Within r²SCAN+rVV10, tetrakis(dimethylamido)hafnium adsorbed on a full inhibitor layer of acetic acid (bound by AcOH + OH* → C2H3O2* + H2O; 4.1 per nm²), less one molecule per cell, on non-crystalline TiO2 with 4.1 surface OH groups per square nanometer (1.46 nm² cell) (remark: one patch of a glass that a learned potential made) is found to have a shortest Hf–O distance between the molecule and the surface (Hf in the molecule, O in the surface) of 2.40 angstrom, a precursor Hf height above the top non-hydrogen atom of the undisturbed layer of 1.5 angstrom and a net Bader charge on the adsorbed molecule of 0.05 e.
Within PBEsol, CrB-type ZrAl (r2SCAN structure, axes a < c < b) is found to have a product of bulk resistivity and electron mean free path for current along a, with constant mean free path of 7.29 ×10⁻¹⁶ Ω m², a resistivity–mean free path product for transport along b, constant-λ approximation of 22.4 ×10⁻¹⁶ Ω m², a resistivity–mean free path product for transport along c, constant-λ approximation of 20.8 ×10⁻¹⁶ Ω m² and a resistivity scaling figure of merit ρλ (constant-λ approximation, from orientation-averaged σ) of 13.1 ×10⁻¹⁶ Ω m².
InGaZnO4 (R3m) with Sb on 6.25% of the Ga sites (7.7×10²⁰ cm⁻³) (crystal with Ga and Zn in separate layers, periodic array of neutral dopants, at the undoped r2SCAN lattice, no spin-orbit coupling) was studied in TASK on r²SCAN geometries (remark: not checked against measurements; one dopant per cell can't show mixed charge states), where its number of free carriers per dopant atom in the host bands equals 0.00.
cyclo[C(CH2)CHCHCHCH]* → cyclo[C(CH2)CCHCHCH]* + H* on Pt(111) was studied in harmonic transition-state theory on r²SCAN+rVV10//rev-vdW-DF2 (remark: the same calculation in rev-vdW-DF2 missed its lab check on barriers), where its log10(k1/s⁻¹), forward step, T = 200 °C equals -0.8, its log10(k1/s⁻¹), forward step, T = 300 °C equals 1.6, its log10(k1/s⁻¹), forward step, T = 400 °C equals 3.3, its common logarithm of the rate constant of the back reaction in s⁻¹ per site, at 300 °C and unit coverages equals 6.8 and its common logarithm of the reaction probability per molecule striking the surface from the gas at 300 °C equals 0.0.
Within r²SCAN+rVV10 on rescaled rev-vdW-DF2 geometries, the tetragonal MoSi2(110) surface (Mo/Si-terminated) containing one Al-on-Si point defect at a depth of 2.3 Å (remark: the same calculation in rev-vdW-DF2 missed its lab check on pure metals) is found to have an E_f(Al_Si) with respect to solid Al and Si of 0.21 eV and an energy of the impurity at this site relative to the same kind of site 4.5 Å deep (negative means more stable here) of 0.06 eV.
an interstitially incorporated O2 molecule in amorphous gallium-zinc oxide (Ga:Zn molar ratio of 1:1) (at a site beside a void where it rests at charge 0 as a triplet O2 molecule, with O bonded to no metal, and O bonded to no metal) was studied in HSE06 (remark: a learned potential made the glass; not checked against measurements, and a related check on crystals missed; one site in one model; includes a lasting rearrangement of the glass), where its effective electron–electron correlation energy U equals -0.76 eV.
Within r²SCAN+rVV10, monoclinic (P21/c) HfO2 with Mg on 3.12% of the cation sites and compensating vacancies on 1.56% of the O sites (clamped to the polar phase's (001) plane at -1% biaxial strain, in its own lowest orientation, one quasi-random Hf31MgO63 cell) (remark: not checked against measurements) is found to have an energy difference from the polar Pca2_1 film, E − E_film(Pca2_1) of -35.7 meV per formula unit.
the reaction Ru(cyclo[CCHCHCHCH])(Cp)* → Ru(Cp)* + cyclo[CCHCHCHCH]* on Ru(10-11) was studied in harmonic transition-state theory on optB88-vdW//rev-vdW-DF2 (remark: the same calculation in rev-vdW-DF2 missed its lab check on barriers), where its log10(k1/s⁻¹), forward step, T = 200 °C equals 6.5, its log10(k1/s⁻¹), forward step, T = 300 °C equals 7.6, its log10(k1/s⁻¹), forward step, T = 400 °C equals 8.4 and its common logarithm of the rate constant of the back reaction in s⁻¹ per site, at 300 °C and unit coverages equals 7.0.
Within B2GP-PLYP-D3(BJ)//ωB97X-D3(BJ), the gas-phase dissociative ionization e⁻ + CoMe(CO)3 → CoMe(CO)2⁺ + CO + 2 e⁻ (remark: not checked against measurements; the double hybrid and the other functionals disagree; a ground state's spin is unsure; spin-contaminated) is found to have an Eth (thermochemical, 0 K) of 9.96 eV.
Within RPBE//rev-vdW-DF2, CH4* → CH3* + H* on Rh(111) already carrying 4.0 × 10¹⁴ CH/cm² (1.01 nm² cell) is found to have a forward activation barrier from the adsorbed reactant of 0.92 eV, a reverse activation barrier from the separately adsorbed products of 0.50 eV, a transition-state energy relative to the gas-phase reactant of 1.02 eV and a ΔΔE_TS (covered − clean, each vs. gas phase) of -0.01 eV.
the fcc Cu(111) / 3 O atoms per nm² / fcc Cu(111) junction (listed from the bottom up, close-packed rows parallel, the two leads twinned) was studied in RPBE (remark: the same calculation in r2SCAN missed its lab check; an idealized interface), where its work of separation along the weakest cleavage plane equals 1.66 J/m².
Within LDA, Ge-substituted anatase TiO2 (6 Ge on Ti sites per 8 formula units) (one quasi-random cell, stress-free, space group C2/m, the ideal anatase cell's axes a ≤ b) (remark: the same calculation in PBEsol on the r2SCAN+rVV10 structure missed its lab check) is found to have an electronic contribution to the permittivity along a of 4.54, an electronic dielectric constant ε∞ along b of 4.54 and an optical dielectric constant along the c axis of 4.60.
Within HSE06, HfO2 (polar orthorhombic Pca2₁) doped with Ca on 6.25% of the cation sublattice and charge-balanced by vacancies on 3.12% of O sites (stress-free, one quasi-random Hf30Ca2O62 cell) (remark: not checked against measurements) is found to have an a lattice parameter of 5.256 angstrom, a lattice parameter b of 5.039 angstrom and a c of 5.102 angstrom.
Within PBEsol, the Σ41 (910)[001] symmetric tilt grain boundary in bcc W (remark: the same calculation in r2SCAN missed its lab check; may depend on the cell's size) is found to have a grain boundary formation energy of 1.919 J/m².
gaseous GeCl3Br (name: bromotrichlorogermane) was studied in B2GP-PLYP-D3(BJ)//ωB97X-D3(BJ), where its VIE equals 11.34 eV.
interstitially incorporated Li in amorphous ZrSiO4 (charge +1, mean over cells' lowest sites) was studied in r2SCAN (remark: this method missed its lab check; a learned potential made the glass), where its d_min(Li–X), X = any neighbouring atom equals 1.96 angstrom.
Within PBEsol ΔSCF on r²SCAN+rVV10 geometries, a C atom (bonded to 2 H, C and S) of intact adsorbed BuSH on bare Ir(111) slab (coverage 0.98 per nm²) (remark: its lab check passed, but had no case like this) is found to have a C 1s core-electron binding energy (CEBE) from EF on a scale anchored to one measured line of 284.77 eV.
Within ωB97X-D3(BJ), the reactant complex of the gas-phase reaction HfCp2Cl2 + HOSiH2OSiH2OH → Hf(OSiH2OSiH2OH)Cp2Cl + HCl (singlet; second reactant: a molecular model of a pair of neighbouring silanols; surface modeled: silica) is found to have an entropy difference ΔS vs. free reactants (298 K, 1 bar) of -190.8 J/(mol K) and a Hirshfeld fragment charge (first reactant) of 0.12 e.
Within HSE06 on r²SCAN geometries, an O atom (neighbours Zn at 2.00 Å (which has 3 O), Zn at 2.02 Å (5 O), In at 2.06 Å (5 O), In at 2.14 Å (5 O); 2.75 Å from the defect) at an O vacancy holding one H (charge +1; as H on metal; the missing O was bonded to 3 In and 1 Zn; nearest metals Zn at 1.9 Å, In at 2.2 Å, In at 2.6 Å, In at 2.7 Å and Zn at 2.7 Å) in amorphous oxide of In and Zn in the atomic ratio 1:1 (remark: such values missed their lab check; a learned potential made the glass) is found to have a ¹⁷O C_Q of -2.47 MHz and an asymmetry parameter of the nuclear quadrupole interaction of 0.85.
Within HSE06, interstitial H near the Si(001)/HfO2 interface (0.3 Å into the Si from interface 1, the upper (001) face of Si against HfO2, bonded to 1 O at charge +1, bonded to 2 Hf at charge -1) (remark: one site in one model; this method missed its lab check) is found to have an isotropic Si-29 hyperfine coupling constant of the atom with the largest spin density, charge state 0 of -112.1 MHz.
Within r2SCAN, oxygen interstitial defect in a-In-Ga-O, In/Ga = 2/1 (at a site where it rests at charge 0 as a peroxide ion, with O bonded to Ga at 1.98 Å, In at 2.30 Å, In at 2.32 Å, and O bonded to Ga at 2.13 Å, In at 2.13 Å) (remark: a learned potential made the glass; not checked against measurements, and a related check on crystals missed; one site in one model) is found to have a transition level ε(0/2-) measured from the VBM of 0.70 eV.
gaseous i-C4H10 (name: isobutane) was studied in PBE0-D3(BJ)//ωB97X-D3(BJ), where its VIE equals 11.14 eV and its ionization energy (adiabatic) equals 10.11 eV.
Within ωB97M-V/SMD//B3LYP-D4, the second intermediate in the aqueous cleavage of the Si-Ge bond of SiH2(OH)-Ge(SiH3)3 (a cluster model of SiGe) by F⁻ (3 further explicit waters, etchant at 1 mol/L, associative path; at this point: with the bond broken and a new group on the center) is found to have an IAO-derived charge of the silicon center of 1.44 e, an intrinsic atomic orbital (IAO) charge of the departing germanium of -0.60 e and a Si-F WBO (newly formed bond) of 0.60.
Within HSE06 on r²SCAN geometries, an O atom (bonded to 1 In and 2 Ga at 1.92 to 2.14 Å) in amorphous In-Ga-Zn oxide (In:Ga:Zn = 2:2:1) (defect-free, quenched sample 6) (remark: such values missed their lab check; a learned potential made the glass) is found to have a ¹⁷O C_Q of 5.92 MHz.